{"compound": "IrGa2 intermetallic", "space_group": "Fm-3m, No. 225", "method": "HSE06 hybrid DFT", "density of states within about 0.2 eV of the Fermi level [states/eV per atom]": 0.373, "mean Fermi velocity [10⁵ m/s]": 10.20}
{"compound": "Mn5Co6Si", "space_group": "Immm", "system": "+1.5% biaxial strain in the (001) plane", "method": "PBEsol+DMFT", "largest lasting moment of a d shell in the paramagnet [μB]": 3.286, "largest instantaneous moment of a d shell [μB]": 3.501}
{"compound": "ThRhP (thorium rhodium phosphide)", "space_group": "F-43m, No. 216", "method": "HSE06 hybrid DFT", "computed band gap [eV]": 1.3}
{"compound": "ordered CeCoSn0.5Ge0.5H", "space_group": "P4mm, No. 99", "method": "DFT (PBEsol)", "formation energy [eV/atom]": -0.6}
{"compound": "RbAuF6", "space_group": "R-3", "method": "PBEsol+D3(BJ)", "remark": "doubtful", "electron effective mass [m_e]": 5.33}
{"compound": "CoNi8CuSn2 intermetallic", "space_group": "P3m1, No. 156", "method": "MACE-MPA-0 (machine-learned potential)", "lowest optical phonon at the zone centre (negative if imaginary) [cm⁻¹]": 49.09}
{"compound": "ordered Ba1.5Ca0.5WO3F4", "space_group": "P1, No. 1", "method": "DFT (PBEsol)", "formation energy [eV/atom]": -3.2}
{"compound": "Yb3InN2 (ytterbium indium nitride)", "space_group": "P6_3/mmc, No. 194", "method": "PET-OMat-S (machine-learned potential)", "remark": "doubtful: it relaxed to a cell whose proportions differ from the given one's by over 8%", "shear modulus (Hill average) [GPa]": 67.36, "Young's modulus (Hill average) [GPa]": 166.1, "elastic constant C11 [GPa]": 214.6, "elastic constant C12 [GPa]": 60.14, "elastic constant C13 [GPa]": 53.34, "elastic constant C33 [GPa]": 174.2}
{"compound": "WSeTe", "space_group": "P-1, No. 2", "system": "P-1 ordering", "method": "r²SCAN+D3(BJ)", "remark": "doubtful: the average over energy may be far from the value at the Fermi level itself, and can even change the other way", "density of states within about 0.4 eV of the Fermi level [states/eV per atom]": 0.223}
{"compound": "ordered Ca3Sn0.5Si0.5O", "space_group": "P4/mmm, No. 123", "system": "33% unlike-species pairs, P4/mmm ordering", "method": "r2SCAN meta-GGA", "volume [Å³/atom]": 22}
{"compound": "Co2PtNi", "space_group": "P4/mmm", "system": "-2.4% biaxial strain in the (001) plane, other dimensions held", "method": "PBEsol+SOC", "magnetic moment [μB/atom]": 1.1}
{"compound": "W2HfS2Se2Te2", "space_group": "P3m1, No. 156", "method": "HSE06+D3(BJ)", "remark": "doubtful: it includes the strain energy of another functional's geometry", "formation energy [eV/atom]": -0.6}